Simulation summary

PbSi3Ge4 [Pm], Bi substituting for Si (next to 2 Ge, 1 Pb and 1 Si), 8.33% Bi / DFT (PBE) / lattice parameter a: 7.234 Å / b-axis lattice constant: 4.147 Å / lattice parameter c: 7.174 Å / mean dopant–neighbour distance over the 4 closest atoms: 2.805 Å / per-atom volume change ΔV/V$_0$: 3.288 %
Sn$_2$GeCSi$_8$ [Cm] / DFT-LDA / D(E) averaged from about 0.4 eV below to about 0.4 eV above E$_F$: 0.096 states/eV per atom
palladium diarsenide [I4/mmm], ultrathin sheet, 2-layer / rev-vdW-DF2 / work function: 4.68 eV
RbTlGa$_2$Se$_2$Te$_2$ [F222] / DFT (PBEsol) / volumetric mass density: 6.076 g/cm^3 / avg. NN distance r$_{NN}$: 2.730 Å / mean interatomic distance between thallium and its 10 nearest neighbouring atoms: 3.493 Å / mean interatomic distance between rubidium and its 10 nearest neighbouring atoms: 3.493 Å
ThPTe [P4/nmm] / r2SCAN meta-GGA / D(E) averaged from about 0.4 eV below to about 0.4 eV above E$_F$: 0.235 states/eV per atom
Y$_2$GeSiO$_7$ [Cm], substitutional fluorine on the oxygen site (site 5 of 5), substitution level 1/21 / DFT (PBE) / total spin magnetic moment of the cell: 1 μ_B / largest local spin magnetic moment μ$_{spin}$: 0.161 μ_B
ordered Ga$_{0.75}$Al$_{0.25}$As [Cm] / DFT-LDA / formation energy: -0.34 eV atom⁻¹
Fe$_3$Ir$_4$In [Pmmm] / DFT (PBEsol) / magnetic moment: 1.53 μ_B/atom
antiperovskite Y$_3$TlC, substitutional germanium on the thallium site, substitution level 1/8 / MACE-MPA-0 (machine-learned potential) / ΔE$_{sub}$: -0.32 eV
Mo$_3$SSe$_5$ [Cm], ultrathin sheet, 3-layer / PBE+D3(BJ) (remark: doubtful) / conduction band minimum below the vacuum level: 3.74 eV
Pt2ZnAg [P4/mmm], Mg substituting for Ag, 1 in 8 / r2SCAN meta-GGA / D(E) averaged from about 0.4 eV below to about 0.4 eV above E$_F$: 0.354 states/eV per atom
ordered In$_{0.4}$Ga$_{0.4}$Al$_{0.2}$P [R3m] / DFT (PBEsol) / transverse wave speed c$_T$ in a polycrystalline solid: 3.165 km/s / Debye temperature from elastic constants: 373.0 K
ScNbS$_2$Se$_2$ [P3m1] / PBE+D3(BJ) / lattice parameter a: 3.421 Å / lattice parameter c: 12.11 Å
InBP$_2$ (11-20) surface [R3m], film thickness 5.5 Å / revPBE+D3(BJ) / conduction band minimum below the vacuum level: 4.00 eV
ordered Ga$_{0.2}$Al$_{0.8}$ (001) surface [C2/m], film thickness 18.2 Å / DFT (PBEsol) / surface energy γ: 1.05 J m⁻²
Pr$_2$Ni$_2$I [P6$_3$/mmc] / DFT (PBE) / calculated energy gap: 0.00 eV